Calculated properties

HSE06 gives RbBaVSe4 (P21/m) a theoretical band gap of 1.92 eV.
HSE06 gives Y<sub>6</sub>O<sub>5</sub>F<sub>8</sub> (P2<sub>1</sub>/c, no. 14) a theoretical band gap of 6.80 eV.
HSE06 predicts that Sc2PuCl6 (C2/m) has a theoretical band gap of 0.63 eV.
r²SCAN+rVV10 gives PtBa<sub>5</sub>Se<sub>4</sub> (I4/mmm, no. 139) a theoretical band gap of 1.66 eV.
r²SCAN+rVV10 predicts that Bi<sub>4</sub>Sr<sub>2</sub>Sb (Fmmm, no. 69) has a theoretical band gap of 0.00 eV.
HSE06 gives ScTm<sub>2</sub>Tl<sub>3</sub>S<sub>6</sub> (C2/m, no. 12) (remark: 4f levels left out) a theoretical band gap of 1.68 eV.
HSE06 predicts that RuNiNa<sub>4</sub>O<sub>6</sub> (C2, no. 5) has a theoretical band gap of 2.04 eV.
r2SCAN gives ZnAg<sub>4</sub>Sr<sub>5</sub> (P4/mmm, no. 123) a theoretical band gap of 0.00 eV.
HSE06 gives VPaCeO<sub>6</sub> (P-31c, no. 163) a theoretical band gap of 1.62 eV.
r2SCAN gives Cu<sub>2</sub>La<sub>2</sub>Ba<sub>4</sub>O<sub>9</sub> (P-4n2, no. 118) a theoretical band gap of 1.32 eV.
HSE06 gives Fr₃RuH₇ (Fmm2) a theoretical band gap of 3.40 eV.
HSE06 predicts that K2CeAlSi4O12 (C2/c) has a theoretical band gap of 3.57 eV.
HSE06 gives CaH<sub>4</sub>I<sub>2</sub>O<sub>10</sub>·4H<sub>2</sub>O (C2/c, no. 15) a theoretical band gap of 4.35 eV.
HSE06 gives IrCrCl<sub>6</sub> (C2, no. 5) a theoretical band gap of 2.86 eV.
HSE06 gives SmSrCsBr<sub>6</sub> (P-31c, no. 163) (remark: 4f levels left out) a theoretical band gap of 5.79 eV.
HSE06 gives Pt<sub>5</sub>Rh<sub>2</sub>Fe (Fmmm, no. 69) a theoretical band gap of 0.00 eV.